DFT results

DFT-r2SCAN gives Fe6CoPt (P4/mmm, no. 123) an electronic density of states near the Fermi level (within about 0.4 eV) of 0.465 states/eV per atom, a spin polarisation near the Fermi level of -45.89 % and a largest on-site spin moment of 2.985 μB.
DFT (LDA) gives the MgIrZn2 (100) surface (I-4m2, no. 119) (film thickness 3.8 Å) a work function φ of 3.29 eV.
TM predicts that the Ti_Sc defect (6-fold site) in Sc2Ir (Fd-3m, no. 227) (sublattice concentration 1/16) has a ΔE_sub of -0.39 eV.
DFT-r2SCAN predicts that HfRhSi (Pnma, no. 62) has an atomic volume of 15.6 Å³ per atom.
DFT-PBEsol predicts that Cu3NiAl6 (Amm2, no. 38) (remark: doubtful: the cell and its end members may not have kept one structure) has an excess enthalpy over a mechanical mixture of I4/mmm Ni2Al3 and I4/mmm Cu2Al3 of 15.12 meV atom⁻¹.
DFT-PBEsol gives C substituting for N (next to 6 Sc) in Sc3InN4 (Pm-3m) (3.12% C) (remark: doubtful) a total magnetization of the cell of 0.284 μB and a largest on-site spin moment of 0.009 μB.
DFT-PBEsol gives Au4C6Se5S (P1, no. 1) a mean Se NN distance of 1.927 Å.
DFT-PBEsol predicts that a (10-10) slab of SrPt2CuSi2 (thickness ≈ 11 Å, indices referred to the ordered cell, Co substituted for the outermost Pt) (remark: doubtful) has a spin polarisation near the Fermi level of -51.48 %.
DFT-r2SCAN predicts that Y2Sc4P2As3Sb (Cm, no. 8) has a vt (polycrystal) of 3.401 km/s and a Debye temperature ΘD from the average sound velocity of 399.3 K.
DFT-r2SCAN gives Ta6PdPt (Pm-3, no. 200) a Debye temperature ΘD from the average sound velocity of 317.5 K.
HISS gives the (10-10) surface of V2ZnN (P63/mmc) (7.4 Å film) an electronic density of states near the Fermi level (within about 0.2 eV) of 0.382 states/eV per atom.
rev-vdW-DF2 gives ordered Sr2.5Ca0.5Zn2 (P4/mmm, no. 123) an electronic density of states near the Fermi level (within about 0.2 eV) of 0.808 states/eV per atom.
DFT-PBEsol predicts that the TaWCo4 (10-10) surface (P63mc, no. 186) (film thickness 12.1 Å) has an E_surf of 3.25 J m-2.
DFT-PBEsol gives the Ba2Sr4Bi3O2 (101) surface (I4/mmm, no. 139) (film thickness 9.9 Å) a work function φ of 2.84 eV.
DFT-HSE06 gives the neutral H_i defect in BaZn2Ga6 (P4/mmm, no. 123) (36-atom cell, chemical potentials of the pure elements) (remark: doubtful: it includes the strain energy of another functional's geometry) an E_form of 0.68 eV.
EAM (force field) predicts that PdPt3Ni6 (Pm, no. 6) has a bulk elastic modulus of 200 GPa.